PBEsol+DMFT run on NbCr2SeS5 in Cm finished: largest screened d-shell local moment in the paramagnetic phase = 2.755 μ_B, largest unscreened (instantaneous) d-shell local moment = 3.079 μ_B
vdW-DF3-opt2 run on ordered Si0.5Ge0.25Sn0.25 in R3m, neutral silicon vacancy defect (next to 4 Ge), vs. pure elements, 32 atoms/cell (remark: doubtful: it includes the strain energy of another functional's geometry) finished: ΔE_f = 2.00 eV
mBEEF run on AgAuSn(1 1 0) surface in F-43m, film 13.6 angstroms in thickness finished: density of states N(E) averaged over approximately E_F ± 0.2 eV = 0.442 states/eV per atom
MS0 run on Ni4AgAl5 in P4/mmm, neutral silver vacancy defect, vs. pure elements, 40 atoms/cell (remark: doubtful: it includes the strain energy of another functional's geometry) finished: ΔE_f = 0.81 eV